α-Al2O3 (space group R-3c), C on O's site, charge +4, atom: C with 2 O at 1.32 to 1.34 Å and 1 Al at 2.16 Å, part of the defect / DFT-r2SCAN (remark: metastable, as the same atoms form a lower defect) / C Bader charge q (ground state): 0.92 e
3C-SiC (space group F-43m), Pt on Si's site, 3C polytype, charge +1, spin 1/2, about C1 symmetry, nucleus: Si with 4 C at 1.88 Å, 3.1 Å from the atom with the most spin / DD-PBE0 on HSE06 geometries / atomic spin population (Voronoi partitioning): 0.008 electrons